When TaW2Mo2 (space group Fmm2) is calculated with PET-OMAD-S (machine-learned potential), the shear modulus (Hill average) is 93.97 GPa and the Young's modulus (Hill average) is 251.2 GPa. We ran PBEsol on NaH<sub>3</sub>SeO<sub>5</sub> (space group Cc, No. 9) and found that its shear modulus (Hill average) is 11.61 GPa, its Young's modulus (Hill average) is 30.13 GPa, its highest zone-centre vibration of the computed cell is 3356 cm⁻¹, its Poisson's ratio (Hill average) is 0.298, its longitudinal speed of sound in a polycrystal is 3.910 km/s and its transverse speed of sound in a polycrystal is 2.098 km/s. When Mg<sub>4</sub>Ag<sub>3</sub>Au (space group Im-3m, No. 229) is calculated with SevenNet-l3i5 (machine-learned potential), the shear modulus (Hill average) is 12.52 GPa, the Young's modulus (Hill average) is 35.34 GPa, the highest zone-centre vibration of the computed cell is 230.2 cm⁻¹ and the energy of mixing from MgAu and MgAg in the Pm-3m structure is 5.384 meV/atom. When Al<sub>2</sub>PN (space group P-4m2, No. 115) is calculated with PBEsol, the shear modulus (Hill average) is 59.65 GPa, the Young's modulus (Hill average) is 154.3 GPa, the energy of mixing from AlN and AlP in the F-43m structure is 276.1 meV/atom, the Poisson's ratio (Hill average) is 0.294, the longitudinal speed of sound in a polycrystal is 8.564 km/s and the transverse speed of sound in a polycrystal is 4.630 km/s. When half-Heusler TiNiSi is calculated with MACE-MPA-0+D3(BJ) (machine-learned potential), the shear modulus (Hill average) is 75.45 GPa, the Young's modulus (Hill average) is 195.6 GPa, the elastic constant C11 is 243.0 GPa, the elastic constant C12 is 118.3 GPa and the elastic constant C44 is 85.72 GPa. When Ir3Pd2Ni3Si4 (space group Pm) is calculated with SevenNet-0 (machine-learned potential), the shear modulus (Hill average) is 34.28 GPa, the Young's modulus (Hill average) is 97.26 GPa and the highest zone-centre vibration of the computed cell is 414.9 cm⁻¹. We ran EAM (force field) on TaTiAl8 (space group P2/m) (remark: doubtful: it relaxed to a cell whose proportions differ from the given one's by over 8%) and found that its shear modulus (Hill average) is 14.54 GPa, its Young's modulus (Hill average) is 40.49 GPa, its highest zone-centre vibration of the computed cell is 289.9 cm⁻¹ and its energy of mixing from TiAl4 and TaAl4 in the R-3m structure is 17.82 meV/atom. We ran PET-OMAD-S (machine-learned potential) on ZrSc<sub>3</sub>B<sub>2</sub>C<sub>4</sub> (space group Amm2, No. 38) and found that its shear modulus (Hill average) is 75.61 GPa, its Young's modulus (Hill average) is 194.3 GPa, its highest zone-centre vibration of the computed cell is 1307 cm⁻¹, its energy of mixing from Sc2BC2 and Zr2BC2 in the I4/mmm structure is -7.432 meV/atom, its Poisson's ratio (Hill average) is 0.285 and its longitudinal speed of sound in a polycrystal is 7.680 km/s.